DFT results

With HSE06 hybrid DFT, we obtain for Sn4P7N [R3, rhombohedral] (remark: doubtful: it includes the strain energy of another functional's geometry) an energy of mixing ΔE_mix (reference states: SnN2 and SnP2, both in space group Pa-3) of 66.55 meV atom⁻¹.
Calculations on Sn4P5N3 [R3, rhombohedral] with WC (remark: doubtful: it includes the strain energy of another functional's geometry) yield an energy of mixing ΔE_mix (reference states: SnN2 and SnP2, both in space group Pa-3) of 70.07 meV atom⁻¹.